compound & symmetry & case & method & remark & result \\
\hline
CH$_3$C(CH$_2$)NC(CH$_3$)NCCH$_2$_ad → CH$_2$C(CH$_2$)NC(CH$_3$)NCCH$_2$_ad + H_ad on δ-Ni$_2$Si (100) (Ni-terminated, axes b < a < c) & - & - & r²SCAN+rVV10//rev-vdW-DF2 & not checked against measurements & reaction energy (each species adsorbed separately) 0.26 eV \\
3C-SiC & F-43m & Mg on C's site, charge +4, Mg relaxed off the site, like an interstitial beside a vacancy, no free-carrier scattering, 1e20 defects/cm³ & PBEsol (partly with r²SCAN force constants) + T-matrix and Boltzmann transport & the same calculation in r2SCAN missed its lab check on dopants that give free carriers; the defect's scattering is probably a little low; may not be converged in the phonon mesh; from a small supercell, whose images affect the defect strongly & lattice thermal conductivity at 300 K (with only the defect's force-constant change) 166 W/(m K) \\
gaseous Mg(NHMe)2 & - & name: bis(methylamido)magnesium & ωB97M-V//ωB97X-D3(BJ) & not checked against measurements & vertical ionization energy 7.98 eV; adiabatic ionization energy 7.69 eV; adiabatic electron affinity 0.16 eV; anion vertical detachment energy 0.68 eV \\
OH-terminated amorphous SiO$_2$ (4.1 OH nm⁻²) & - & reaction [C7H17NO2Si]H* + Hf(NMe2)4 → [C7H17NO2Si]Hf(NMe2)3* + HNMe2 (Hf(NMe2)4 = tetrakis(dimethylamido)hafnium) at a full inhibitor layer of (3-aminopropyl)triethoxysilane (bound by APTES + H* → SiC7H18NO2* + C2H6O; 1.4 per nm²), less one molecule per cell,, 1.45 nm² cell, gas at 10 Pa & transition-state theory on ωB97M-V//r²SCAN+rVV10 & not checked against measurements; one patch of a glass that a learned potential made; other bonds change too; the slab has a lower form; with estimated vibrations & log10 of the net rate per site in s⁻¹, ignoring competing reactions (150 °C) -2.4; log10 of the net rate per site in s⁻¹, ignoring competing reactions (250 °C) -2.9; log10 of the net rate per site in s⁻¹, ignoring competing reactions (350 °C) -3.3 \\
fluorinated α-Al2O3(0001), with 15.3 F per nm² & - & ligand transfer F* + HI → I* + HF, which hands I to a top Al atom (originally bonded to 3 O and 3 F), 1.37 nm² cell & transition-state theory on RPBE//r²SCAN+rVV10 & r2SCAN+rVV10 missed its lab check on barriers; a lower path may exist & log10 of the rate of crossing the barrier in s⁻¹ (from the gas at 1 Torr, per free site, 150 °C) -44.9; log10 of the rate of crossing the barrier in s⁻¹ (from the gas at 1 Torr, per free site, 250 °C) -35.7; log10 of the rate of crossing the barrier in s⁻¹ (from the gas at 1 Torr, per free site, 350 °C) -29.4 \\
bond-breaking step that turns adsorbed AlH$_2$Cl into adsorbed AlHCl plus hydrogen adatom on Al/Co-terminated CoAl(110) & - & - & RPBE//rev-vdW-DF2 & - & activation barrier from the adsorbed reactant 0.00 eV; energy of the transition state relative to the gas-phase reactant -2.95 eV \\
the reaction Ru(EtCp)(dmpd)* + H* → Ru(dmpd)* + EtCpH* on Ru(0001) precovered with 5.0 H per nm² & - & 1.59 nm² cell, EtCpH: 1-ethylcyclopentadiene, dmpd: 2,4-dimethylpentadienyl & harmonic transition-state theory on optB88-vdW//rev-vdW-DF2 & the same calculation in rev-vdW-DF2 missed its lab check on clean surfaces' barriers; the search may have missed a lower arrangement of the layer; the path may rise further; only an estimate, as no saddle converged; may be too fast, as any rise to the separated fragments isn't counted & log10 of the forward rate constant in s⁻¹ (200 °C, per site at unit coverages) 2.1; log10 of the forward rate constant in s⁻¹ (300 °C, per site at unit coverages) 4.0; log10 of the forward rate constant in s⁻¹ (400 °C, per site at unit coverages) 5.3 \\
HCl* dissociation into Cl* and H* on C-covered Mo(110) (5.3 C atoms nm⁻²) & - & 1.12 nm² cell & optB88-vdW//rev-vdW-DF2 & the same calculation in rev-vdW-DF2 missed its lab check on clean surfaces' barriers; the surface itself rearranges; the layer rearranges into a lower form than its reference; the layer has a lower arrangement that the search missed; the saddle is mainly another motion than the bond's breaking & reverse activation barrier from the separately adsorbed products 2.64 eV \\
β-Si$_3$N$_4$(0001) surface with 6.0 NH$_2$/nm² and 6.0 NH/nm² & - & reaction N-H* + SiH2Cl2 → N-SiHCl2* + H2 (first ligand exchange), 1.50 nm² cell & HSE06-D3(BJ)//r²SCAN+rVV10 with a ωB97M-V cluster correction & r2SCAN+rVV10 missed its lab check on barriers; other bonds change too & activation barrier (from the adsorbed state) 1.41 eV; transition-state energy (relative to the separated reactants) 0.76 eV; reverse barrier (from the adsorbed products) 1.90 eV; overall barrier (largest rise from any state to a later one, desorption included) 1.41 eV \\
the gas-phase dissociation Cr(PF3) → Cr + PF3 & - & - & r²SCAN-D4//ωB97X-D3(BJ) & not checked against measurements & bond dissociation energy at 0 K 0.21 eV \\
oxidation by aqueous peracetic acid (PAA) of the Si-H bond in silicon modeled as a SiH$_2$(SiH$_3$)-H cluster & - & 3 further explicit waters, etchant at 1 mol/L, multistep oxidation & LC-ωPBE-D3(BJ)/SMD//B3LYP-D4 & this method missed its lab check & Gibbs energy of the reactant complex relative to the separated reactants (25 °C) 23.4 kJ/mol; Gibbs energy of the first transition state relative to the separated reactants (Si-O forms, 25 °C) 122.3 kJ/mol; Gibbs energy of the intermediate relative to the separated reactants (adduct, 25 °C) 104.2 kJ/mol; Gibbs energy of the second transition state relative to the separated reactants (H-O forms, Si-H breaks, O-O breaks and H transfer, 25 °C) 161.3 kJ/mol; Gibbs energy of the product complex relative to the separated reactants (25 °C) -393.6 kJ/mol \\
first intermediate in the aqueous cleavage of the Hf-O bond of Hf(OH)3-OTi(OH)3 (a cluster model of doped or mixed HfO2) by HF with H3O⁺ & - & 3 further explicit waters, etchant at 1 mol/L, its parts already together, a path on which the metal first binds the new group; at this point: with the bond whole and a new group other than water on the metal & B3LYP-D4/C-PCM & - & Hf-O distance (bond to the leaving group) 2.036 Å; Hf-F distance (new bond) 1.986 Å; angle between the new bond and the bond to the leaving group 100 degrees \\